crystal & symmetry & functional & result \\
\hline
Bi$_4$PO$_4$I & #12 & r2SCAN & unit cell dimension a 12.87 Å; unit cell dimension b 3.879 Å; cell parameter along the c axis 8.310 Å; D$_{calc}$ 8.732 g/cm^3; mean nearest-neighbour (NN) spacing 2.402 Å; β (conventional cell) 104.1 deg \\
Li4Mn4PAs3 & P4mm & r2SCAN & net magnetization 0.0 μB per atom \\